Simulation summary

compound  space group  case  theory  remark  result
wurtzite aluminum nitride  P6$_3$mc  Cr$_{\mathrm{i}}$ migration, path: the lowest for long-range travel within one plane, charge +3  DFT (PBEsol)  a rival form or path lies close; the supercell may bias an open shell's anisotropy; not checked against measurements  ∂E$_m$/∂ε$_{biax}$ in the (001) plane, tensile strain positive -35 meV/%; minimum strain derivative of the migration barrier over orientations, uniaxial stress along [100] (tensile strain positive) -101 meV/%; maximum strain derivative of the migration barrier over orientations, uniaxial stress along [100] (tensile strain positive) 41 meV/%
wurtzite gallium(III) nitride  -  Ta$_{\mathrm{i}}$ migration, path: the lowest for long-range travel within one plane, charge +2  DFT (r2SCAN)  a rival form or path lies close; the supercell may bias an open shell's anisotropy; not checked against measurements  ∂E$_m$/∂ε$_{biax}$ in the (001) plane, tensile strain positive -105 meV/%; minimum strain derivative of the migration barrier over orientations, uniaxial stress along [100] (tensile strain positive) -97 meV/%; maximum strain derivative of the migration barrier over orientations, uniaxial stress along [100] (tensile strain positive) 68 meV/%
4H-silicon carbide  P6$_3$mc  migration of the B$_{\mathrm{Si}}$–V$_{\mathrm{Si}}$ pair, path: the lowest for long-range travel within one plane, charge -2  hybrid DFT (HSE06)  a rival form or path lies close; the pair may not be bound; the supercell may bias an open shell's anisotropy; not checked against measurements  ∂E$_m$/∂ε$_{biax}$ in the (001) plane, tensile strain positive 63 meV/%; minimum strain derivative of the migration barrier over orientations, uniaxial stress along [100] (tensile strain positive) -30 meV/%; maximum strain derivative of the migration barrier over orientations, uniaxial stress along [100] (tensile strain positive) 135 meV/%
monoclinic hafnia  -  Mn$_{\mathrm{i}}$ migration, path: the lowest for long-range travel along one line, charge +2  hybrid DFT (HSE06)  a change of spin could lower the barrier; the supercell may bias an open shell's anisotropy; not checked against measurements  ∂E$_m$/∂ε$_{biax}$ in the (001) plane, tensile strain positive -7 meV/%; dE_m/dε (uniaxial stress ∥ [100], tensile ε > 0) -36 meV/%
ordered Hf$_{0.5}$Zr$_{0.5}$O$_2$  Pc  Cr$_{\mathrm{i}}$ migration, an ordered alloy, path: the lowest for long-range travel along one line, charge 0  hybrid DFT (HSE06)  a change of spin could lower the barrier; a rival form or path lies close; the supercell may bias an open shell's anisotropy; not checked against measurements  ∂E$_m$/∂ε$_{biax}$ in the (001) plane, tensile strain positive -211 meV/%; dE_m/dε (uniaxial stress ∥ [100], tensile ε > 0) -135 meV/%
monoclinic ZrO2  P21/c  Cr migration by the interstitial mechanism, path: the lowest for long-range travel along one line, charge +3  hybrid DFT (HSE06)  a rival form or path lies close; the supercell may bias an open shell's anisotropy; not checked against measurements  ∂E$_m$/∂ε$_{biax}$ in the (001) plane, tensile strain positive -68 meV/%; dE_m/dε (uniaxial stress ∥ [100], tensile ε > 0) 49 meV/%
beta-silicon nitride  -  Cr$_{\mathrm{i}}$ migration, path: the lowest for long-range travel along one line, charge +1  DFT (r2SCAN)  the supercell may bias an open shell's anisotropy; not checked against measurements  ∂E$_m$/∂ε$_{biax}$ in the (001) plane, tensile strain positive -13 meV/%; dE_m/dε (uniaxial stress ∥ [100], tensile ε > 0) -4 meV/%
wurtzite zinc(II) oxide  -  migration of the Ni$_{\mathrm{Zn}}$–V$_{\mathrm{Zn}}$ pair, path: the lowest for long-range travel within one plane, charge -2  DFT (PBEsol)  a rival form or path lies close; the supercell may bias an open shell's anisotropy; not checked against measurements  ∂E$_m$/∂ε$_{biax}$ in the (001) plane, tensile strain positive 78 meV/%; minimum strain derivative of the migration barrier over orientations, uniaxial stress along [100] (tensile strain positive) -8 meV/%; maximum strain derivative of the migration barrier over orientations, uniaxial stress along [100] (tensile strain positive) 71 meV/%
InGaZnO4  P2/m  Co migration by the interstitial mechanism, with its cations ordered, path: the lowest for long-range travel along one line, charge +2  DFT (r2SCAN)  a rival form or path lies close; the supercell may bias an open shell's anisotropy; not checked against measurements  ∂E$_m$/∂ε$_{biax}$ in the (001) plane, tensile strain positive -78 meV/%; dE_m/dε (uniaxial stress ∥ [100], tensile ε > 0) -49 meV/%
alpha-quartz SiO2  P3221  Fe migration by the interstitial mechanism, path: the lowest for long-range travel along one line, charge +2  DFT (r2SCAN)  the supercell may bias an open shell's anisotropy; not checked against measurements  ∂E$_m$/∂ε$_{biax}$ in the (001) plane, tensile strain positive 4 meV/%; minimum strain derivative of the migration barrier over orientations, uniaxial stress along [100] (tensile strain positive) -16 meV/%; maximum strain derivative of the migration barrier over orientations, uniaxial stress along [100] (tensile strain positive) 17 meV/%
anatase titania  -  Co$_{\mathrm{i}}$ migration, path: the lowest for long-range travel, charge +3  hybrid DFT (HSE06)  a rival form or path lies close; the supercell may bias an open shell's anisotropy; not checked against measurements  ∂E$_m$/∂ε$_{biax}$ in the (001) plane, tensile strain positive -13 meV/%; minimum strain derivative of the migration barrier over orientations, uniaxial stress along [100] (tensile strain positive) -46 meV/%; maximum strain derivative of the migration barrier over orientations, uniaxial stress along [100] (tensile strain positive) 36 meV/%